{"formula": "CuNiSn4", "sg": "P4/mmm", "xc": "DFT (PBEsol)", "lowest optical phonon at the zone centre (negative if imaginary) [cm⁻¹]": 61.33, "resistivity from phonons at 300 K (in the basal plane) [μΩ cm]": 11.24, "resistivity from phonons at 300 K (along c) [μΩ cm]": 9.605, "electron-phonon coupling constant λ": 0.361, "electrons' mean free path at 300 K [nm]": 11.29}
{"formula": "monoclinic Sc2In2YN5", "sg": "C2/m", "xc": "DFT (PBEsol)", "volume [Å³ per atom]": 12.3}